Computed values

reaction SnH₂(OH)₂(g) + e⁻ → SnH₂(OH)(g) + OH⁻(g)
functional: CCSD(T)//ωB97X-D3(BJ)
remark: not checked against measurements
Eth (thermochemical, 0 K): 2.25 eV